Calculated properties

monoclinic ZrSn2S6 (zirconium tin sulfide) [C2/m]
functional: GLLB-SC
electron effective mass: 0.81 m_e